melt-quenched amorphous InGaZnO4 (quench rate 3 K/ps), O atom (bonded to 1 In, 1 Ga and 1 Zn at 1.79 to 2.10 Å), quenched sample no. 3, free of defects by HSE06 on r2SCAN geometries (remark: such values missed their lab check; a learned potential made the glass) → quadrupole coupling C_Q of ¹⁷O 4.94 MHz